tetragonal Zr-Al compound Zr₄Al₁₁ in I4/mmm, #139 by DFT-r2SCAN => net magnetic moment μ 0.00 μB per atom
Ca₃Cl₃P perovskite by an optimally tuned hybrid (PBE-based) => offset of the lowest direct gap above the band gap, calculated with the optimally tuned hybrid 0.00 eV, tuned fraction of short-range exact exchange 30.9 %, mean-square spread of the Wannier orbital chosen for optimal tuning 3.82 Å²
monoclinic lithium uranium sulfide (Li₂US₃) in C2/m, #12 by DFT-HSE06 => mean atomic volume 20.1 A^3/atom
rhombohedral sodium thulium telluride (NaTmTe₂) in R-3m, #166 by DFT-r2SCAN (remark: 4f moments left out) => net magnetic moment μ 0.00 μB per atom
LiPO3 in P-1 by DFT-HSE06 => E_f -2.37 eV atom⁻¹; vs experiment: LiPO3 (monoclinic, P2/c): formation enthalpy -1254.8 kJ/mol, or -2.601 eV/atom (298 K)
cubic Mg-Rh-Cu-In compound MgRhCuIn in F-43m, #216 by DFT-r2SCAN => net magnetic moment μ 0.00 μB per atom
monoclinic lithium hafnium oxide (Li₂HfO₃) in C2/c, #15 by r2SCAN0 => E_f -3.05 eV atom⁻¹; vs experiment: formation enthalpy -1774 kJ/mol (monoclinic, 298 K)
UNS in P4/nmm by r2SCAN+rVV10 => net magnetic moment μ 0.33 μB per atom